First-principles data

Crystal & System & Functional & Remark & Mean energy of the Hf d level in the conduction band (above the valence band edge) [eV] & Bottom of the Hf d level in the conduction band (above the valence band edge) [eV] & Top of the Hf d level in the conduction band (above the valence band edge) [eV] & Filling of the Hf d level in the conduction band [%] & Share on Hf of the Hf d level in the conduction band [%] \\
\hline
rutile GeO2 (P42/mnm) containing 2.2×10²¹ cm⁻³ substitutional Hf on Ge sites (6.25% site fraction) & without spin-orbit coupling, periodic arrangement of neutral dopant atoms, undoped bulk r2SCAN cell dimensions & r²SCAN & not checked against measurements & 5.14 & 4.62 & 5.89 & 0.0 & 46 \\
GaN (space group P63mc) doped with 1.2×10²¹ cm⁻³ Hf (2.78% of the Ga sublattice) & without spin-orbit coupling, periodic arrangement of neutral dopant atoms, undoped bulk r2SCAN cell dimensions & TASK on r2SCAN geometries & not checked against measurements & 5.28 & 5.04 & 5.77 & 0.0 & 49 \\